Simulation summary

Calculations on PuTa4S8 (C2/m) with DFT-r2SCAN yield a nearest neighbours (Ta–S) of 2.42 Å and a nearest neighbours (Pu–S) of 2.77 Å.
With r2SCAN+rVV10, we obtain for Ca3AgSn3Bi2 (P-62m) a nearest neighbours (Ag–Sn) of 2.90 Å, a nearest neighbours (Ca–Ag) of 3.19 Å and a nearest neighbours (Sn–Bi) of 3.21 Å.
Calculations on AlSCl (C2/m) with r2SCAN+rVV10 yield a nearest neighbours (Al–Cl) of 2.10 Å and a nearest neighbours (Al–S) of 2.28 Å.
With DFT-r2SCAN, we obtain for MgAl2TiO6 (R3) a nearest neighbours (Al–O) of 1.84 Å, a nearest neighbours (Ti–O) of 1.90 Å and a nearest neighbours (Mg–O) of 2.00 Å.
With r2SCAN+rVV10, we obtain for C18H26CuN4O4S2 (P-1) a nearest neighbours (N–H) of 1.02 Å, a nearest neighbours (H–C) of 1.08 Å, a nearest neighbours (C–C) of 1.39 Å, a nearest neighbours (O–S) of 1.46 Å, a nearest neighbours (N–C) of 1.47 Å and a nearest neighbours (N–Cu) of 1.99 Å.
Calculations on CaLaN4 (C2) with DFT-r2SCAN yield a nearest neighbours (N–N) of 1.26 Å, a nearest neighbours (Ca–N) of 2.31 Å and a nearest neighbours (La–N) of 2.38 Å.
Calculations on Fr2HfSe3 (Cmcm) with r2SCAN+rVV10 yield a nearest neighbours (Hf–Se) of 2.47 Å and a nearest neighbours (Fr–Se) of 3.66 Å.
With DFT-r2SCAN, we obtain for La6NiIr2Pt (R3) a nearest neighbours (La–Ni) of 2.84 Å, a nearest neighbours (La–Ir) of 2.90 Å and a nearest neighbours (La–Pt) of 2.95 Å.
With r2SCAN+rVV10, we obtain for C22H12S4 (P-1) a nearest neighbours (C–H) of 1.08 Å, a nearest neighbours (C–C) of 1.35 Å and a nearest neighbours (C–S) of 1.74 Å.
Calculations on Yb2CuOsO6 (C2/m) with DFT-r2SCAN yield a nearest neighbours (Os–O) of 1.95 Å, a nearest neighbours (Cu–O) of 1.98 Å and a nearest neighbours (Yb–O) of 2.18 Å.
Calculations on CsPb2NpO6 (R3) with DFT-r2SCAN yield a nearest neighbours (Np–O) of 2.02 Å, a nearest neighbours (Pb–O) of 2.26 Å and a nearest neighbours (Cs–O) of 2.99 Å.
With r2SCAN+rVV10, we obtain for CdB12H12 (Cc) a nearest neighbours (B–H) of 1.18 Å and a nearest neighbours (Cd–H) of 2.02 Å.
Calculations on Sc6PtAl5 (Cmmm) with DFT-r2SCAN yield a nearest neighbours (Sc–Pt) of 2.86 Å and a nearest neighbours (Sc–Al) of 2.88 Å.
Calculations on Na5EuTaP4 (Cc) with DFT-r2SCAN yield a nearest neighbours (Ta–P) of 2.37 Å, a nearest neighbours (Na–P) of 2.85 Å and a nearest neighbours (Eu–P) of 2.95 Å.
With DFT-r2SCAN, we obtain for Zr2Mn3Si (P63/mmc) a nearest neighbours (Mn–Si) of 2.56 Å and a nearest neighbours (Zr–Mn) of 2.91 Å.
With DFT-r2SCAN, we obtain for La2Co3PtAs4 (P-4m2) a nearest neighbours (Co–As) of 2.36 Å, a nearest neighbours (Pt–As) of 2.55 Å and a nearest neighbours (La–As) of 3.16 Å.